Compound & Case & Theory & Remark & Core-level Sn 3d5/2 binding-energy shift (relative to Sn bonded to 4 N in gaseous Sn(NMe2)4) [eV] & Initial-state part of the Sn 3d5/2 shift (relative to Sn bonded to 4 N in gaseous Sn(NMe2)4) [eV] & Final-state (screening) part of the Sn 3d5/2 shift (relative to Sn bonded to 4 N in gaseous Sn(NMe2)4) [eV] \\
\hline
Si$_3$N$_4$(0001) (β phase, NH$_2$: 6.0 nm⁻², NH: 6.0 nm⁻²) & Sn atom (in C6H18N3Sn; bonded to 3 N, and to N of the surface) of the adsorbed product of the step N-H* + Sn(NMe2)4 → N-Sn(NMe2)3* + HNMe2, surface concentration Γ = 0.67 nm⁻² & r²SCAN ΔSCF on r²SCAN+rVV10 geometries & not checked against measurements; the product may have lower forms & -0.86 & -0.04 & -0.82 \\